First-principles data

rev-vdW-DF2 run on the reaction N2H4* → 2 NH2* on Ir(111) precovered with 1.2 (MeCp) per nm², 1.61 nm² cell (remark: this method missed its lab check on clean surfaces' barriers; any barrier to entering the layer is left out) finished: energy of the transition state relative to the gas-phase reactant = -1.13 eV
harmonic transition-state theory on optB88-vdW//rev-vdW-DF2 run on dissociation of adsorbed CH3CCH into adsorbed CH3C and CH on the Al-terminated Al3Ti(110) surface (remark: the same calculation in rev-vdW-DF2 missed its lab check on barriers) finished: log10 of the forward rate constant in s⁻¹ (200 °C) = 4.0, log10 of the forward rate constant in s⁻¹ (300 °C) = 5.6, log10 of the forward rate constant in s⁻¹ (400 °C) = 6.7, log10 of the backward rate constant in s⁻¹ (300 °C, per site at unit coverages) = 7.1, log10 of the reaction probability per collision from the gas (300 °C) = 0.0
CCSD(T)//ωB97X-D3(BJ) run on the gas-phase dissociative ionization e⁻ + ReF → Re⁺ + F + 2 e⁻ (remark: not checked against measurements; includes a large, rough spin-orbit shift; a ground state's spin is unsure) finished: thermochemical threshold energy at 0 K = 12.02 eV
transition-state theory on rev-vdW-DF2//r2SCAN+rVV10 run on bare tungsten(110), reaction MoOCl4 → MoOCl3* + Cl* at a full inhibitor layer of acetic acid (bound by AcOH → C2H3O2* + ½ H2; 7.4 per nm²), less one molecule per cell,, 1.48 nm² surface unit cell, gas-phase pressure of 10 Pa (remark: not checked against measurements; each molecule is taken to wait as the bound ion; the adsorbed precursor is ionized, so this holds only at about one per cell; the inhibitors move aside, over an unknown barrier; the top may be a constrained point on the way into the layer; with estimated vibrations) finished: Arrhenius activation energy of the reaction from the adsorbed state (400 °C) = 1.64 eV, log10 of the rate constant of the reaction from the adsorbed state in s⁻¹ (400 °C) = -0.5, log10 of the forward rate per site in s⁻¹, ignoring the reverse reaction (400 °C) = -0.5
HSE06 on r2SCAN geometries run on low-density a-InGaZnO4 (ρ = 5.24 g/cm³), O atom (bonded to 1 In and 2 Ga at 1.81 to 2.20 Å), quenched structure 4, no defects (remark: such values missed their lab check; a learned potential made the glass) finished: quadrupole coupling C_Q of ¹⁷O = 5.51 MHz
ωB97M-V//ωB97X-D3(BJ) run on formation of the H⁺ fragment ion from gaseous AlH2(SH)⁺ by neutral loss of AlH(SH) (remark: not checked against measurements) finished: dissociation energy at 0 K = 7.36 eV
ωB97X-D3(BJ) run on gaseous Hf(MeCp)Me⁻, doublet, anion of: methyl(methylcyclopentadienyl)hafnium finished: shortest Hf-C distance (center to ligand) = 2.262 Å, longest Hf-C distance (center to ligand) = 2.621 Å, C-Hf-MeCp angle = 173 degrees
LDA run on Hf-doped SrTiO3 perovskite (1 Hf replacing Ti per 4 f.u.), (110) film, +2% biaxial strain, space group P1, pseudocubic axes with a ≤ b, single domain, T = 0 K, constant strain (remark: the same calculation in r2SCAN+rVV10 missed its lab check; for one orientation of the dopants; seems to include a switch that may be irreversible; the cell is polar, so this may be a frozen ferroelectric's response; omits the quantum motion that keeps real SrTiO3 non-polar) finished: permittivity between fields of ±1 MV/cm (normal to the film) = 172, polarization induced by 1 MV/cm (normal to the film, in the stiffer sense) = 14.89 μC/cm², energy density stored at 1 MV/cm (normal to the film, in the stiffer sense) = 4.74 J/cm³